{"compound": "Cu3Au-type Cu3Pt", "system": "+3% axial strain in the [110] direction", "method": "DFT (PBEsol)", "remark": "without LO-TO splitting", "highest optical phonon frequency at Γ [cm^-1]": 240}